Simulation summary

| crystal | space group | case | functional | remark | result |
|---|---|---|---|---|---|
| tetragonal CrSi$_{2}$ | I4/mmm, tetragonal | (110) surface plane, 8.7 Å thick | PW91 | doubtful: it includes the strain energy of another functional's geometry | surface energy σ 2.07 J m-2 |
| YAlN2 | R-3m | (11-20) surface, 6.4 Å film | PBEsol | - | E$_{vac}$ − E$_{VBM}$ 3.30 eV |
| BiAlS3 | P3m1 | sheet, 1 layer | PBE+D4 | - | E$_{form}$ -0.68 eV/atom |
| K4ZnP2 | R-3m | (11-20) surface, 11.3 Å film | PBE | - | electron affinity χ 2.15 eV |
| trigonal Al$_{6}$PAs$_{5}$ | P3m1, trigonal | - | HSE06 | - | calculated largest energy gap near the Fermi level 2.079 eV; calculated HOMO-LUMO energy gap ΔE$_{HL}$ 2.079 eV |
| IrCoGeSi | P21 | (100) surface, 9.4 Å film | MACE-MPA-0 (machine-learned potential) | - | surface energy σ 1.25 J m-2 |
| hexagonal close-packed Cd | - | - | LDA | doubtful | average Fermi velocity 12.12 10⁵ m/s |
| WMo2Re2S10 | Cm | sheet, 1 layer | PBE+D3(BJ) | - | calculated energy gap 0.30 eV |
| Li6AsPO8 | Pm | - | PBEsol | - | E$_{form}$ -2.24 eV/atom |
| tetragonal NbZrCN | P4/mmm, tetragonal | (110) surface plane, 4.5 Å thick | PET-OMat-S (machine-learned potential) | - | surface energy σ 1.32 J m-2 |
| rhombohedral P$_{4}$Te$_{3}$ | R$\bar{3}$m, rhombohedral | neutral P-on-Te antisite defect (site 2 of 2), 28-site supercell | PBE+D3(BJ) | - | average outward movement of the atoms coordinating the defect site -0.200 angstrom; largest displacement of a host atom 0.356 angstrom |
| orthorhombic CoNiCuAl$_{3}$ | Amm2, orthorhombic | (010) surface plane, 8.2 Å thick | r2SCAN | - | work function Φ 4.76 eV |
| zinc-blende GaSb | - | neutral Ga-on-Sb antisite defect, supercell size: 32 atoms, chemical potential limit: Ga-rich | PBE+D3 | doubtful | energy of formation 0.34 eV |
| orthorhombic TiVNb$_{2}$O$_{8}$ | C222, orthorhombic | - | PBEsol | - | density of states within about 0.4 eV of the Fermi energy 0.462 states/eV per atom; DOS spin polarization near E$_{F}$ 61.88 %; maximum atom-resolved spin moment 1.893 μB; mixing enthalpy with respect to I$\bar{4}$m2 VNbO$_{4}$ and I$\bar{4}$m2 TiNbO$_{4}$ -13.08 meV per atom |
| orthorhombic ordered W$_{0.25}$Mo$_{0.75}$ | Cmme, orthorhombic | - | PET-OMat-S (machine-learned potential) | without LO-TO splitting | highest-frequency Γ mode without LO–TO splitting 249 1/cm |
| tetragonal LiScCoH$_{5}$ | P4/nmm, tetragonal | neutral Co-on-Li antisite defect, 32-site supercell | revPBE | - | cell spin magnetic moment 2.008 μB; maximum atom-resolved spin moment 1.935 μB |